Simulation summary

| Compound | Method | Adatom–Ag bond length (shortest) at the lowest-barrier diffusion transition state [angstrom] | zTS − z_top(clean) for the lowest-barrier hop [angstrom] | Bader partial charge at the lowest-barrier hop's transition state [e] | Hirshfeld spin moment (absolute value) of the diffusing adatom at the top of the lowest hopping barrier [μB] |
|---|---|---|---|---|---|
| single molybdenum atom on the (100) face of silver | r²SCAN+rVV10 | 2.75 | 2.21 | 0.32 | 4.81 |